First-principles data

Formula & Space group & System & Theory & Remark & Calculated E$_{g}$ [eV] \\
\hline
Ag8 Bi1 Ga7 S8 Se8 & P1, #1 & - & r2SCANh & - & 1.81 \\
C2 O4 Pb1 & C2/c, #15 & - & HSE06 hybrid DFT & - & 4.30 \\
Ge12 O1 Sb14 Te32 & P1, #1 & no spin & r2SCAN+rVV10 & - & 0.28 \\
C1 N2 O2 Tm2 & P$\bar{3}$m1, #164 & - & HSE06 hybrid DFT & 4f levels left out & 5.27 \\